## alpha-NaVO3 (C2/c), (010) surface
r²SCAN results
surface energy γ: 0.40 J m-2

## Be2TeSe (Pna21), (100) surface
r²SCAN results
surface energy γ: 0.43 J m-2

## KHg2AlTe4 (P3_121, no. 152), (0001) surface
r²SCAN results
remark: may be polar
surface energy γ: 0.28 J m-2

## CaNi5O10 (C2/m, no. 12), (1 5 1) surface
r²SCAN results
surface energy γ: 0.86 J m-2

## SnPo (Fm-3m, no. 225), (2 2 1) surface
r2SCAN+rVV10 results
surface energy γ: 0.43 J m-2

## oxygen difluoride (Imm2, no. 44), (1 3 0) surface
r2SCAN+rVV10 results
surface energy γ: 0.09 J m-2

## Ni2InO4 (Fd-3m), (331) surface
r²SCAN results
surface energy γ: 1.40 J m-2

## CaHf2N3 (C2/m, no. 12), (1 3 1) surface
r²SCAN results
surface energy γ: 1.28 J m-2